DD-PBE0 on HSE06 geometries gives a carbon substitutional on oxygen paired with a titanium substitutional on hafnium in baddeleyite-type HfO₂ (charge -1, spin 1/2, on the O site with 4 Hf at a mean 2.20 Å, about C1 symmetry, nucleus: Hf with 6 O at 2.03 to 2.26 Å and 1 C at 2.34 Å, 2.34 Å from the atom with the most spin) (remark: hardly checked against measurements for such a metal; this charge is never the stable one; the isotropic part lacks core polarization) a ¹⁷⁷Hf isotropic hyperfine parameter a_iso of 102 MHz and a ¹⁷⁷Hf anisotropic hyperfine parameter b (A∥ = a + 2b) of 13.8 MHz.